DFT results

| Compound | Symmetry | Theory | Result |
|---|---|---|---|
| orthorhombic MnNbVO6 (manganese niobium vanadium oxide) | Pca21, orthorhombic | r2SCAN+U | volume 11.0 Å³ per atom |
| orthorhombic La-Hf-Cu compound LaHfCu10 | Pmmm, orthorhombic | r²SCAN | unscreened plasma energy of free electrons 4.59 eV; least unscreened plasma energy over polarisations 3.76 eV; lowest plasmon 12.09 eV; plasmonic quality −ε1/ε2 at 633 nm 0.49; sunlight absorbed by an opaque piece 33 %; daylight through a 10 nm film 35 % |
| monoclinic Rb2TlTeS | P21/m, monoclinic | r2SCAN+rVV10 | states at Fermi level with spin-orbit coupling 0.12 per eV per atom |
| monoclinic KSr2PuO6 (potassium strontium plutonium oxide) | P21/c, monoclinic | HSE | calculated band gap 3.41 eV |
| rhombohedral La-Nb-Fe compound LaNb2Fe9 | R-3m, rhombohedral | r²SCAN | nearest neighbours (Fe–Fe) 2.40 Å; nearest neighbours (Nb–Fe) 2.82 Å; nearest neighbours (La–Fe) 2.89 Å |
| trigonal InRhPuO6 (indium rhodium plutonium oxide) | P-31c, trigonal | r²SCAN | hole mass (in the ab plane) 3.9 m_e |
| Ni2Cu3Zn2 | P-1 | r²SCAN | electrons per atom (filled shells, Ni 3d) 9.0; band centre from the Fermi level (filled shells, Ni 3d) -1.59 eV; electrons per atom (filled shells, Cu 3d) 9.8; band centre from the Fermi level (filled shells, Cu 3d) -3.24 eV; electrons per atom (filled shells, Zn 3d) 10; band centre from the Fermi level (filled shells, Zn 3d) -7.67 eV |
| trigonal Al2TeO6 | P321, trigonal | r²SCAN | electrons per atom (filled shells, Al 3p) 0.7; band centre from the valence band top (filled shells, Al 3p) -4.13 eV; electrons per atom (filled shells, Te 5s) 0.7; band centre from the valence band top (filled shells, Te 5s) -9.65 eV; electrons per atom (filled shells, Te 5p) 1.3; band centre from the valence band top (filled shells, Te 5p) -5.61 eV |